First-principles data

Compound & System & Theory & Remark & Adsorption energy E$_{ads}$ (negative = exothermic) [eV] \\
\hline
ZnEt2 adsorbed on Ge(100)-(2×1), with one H on each dimer atom & coverage 0.78 per nm², intact & ωB97M-V//r2SCAN+rVV10 & not checked against measurements; at best metastable, as a reacted form is lower in r2SCAN+rVV10 & -0.61 \\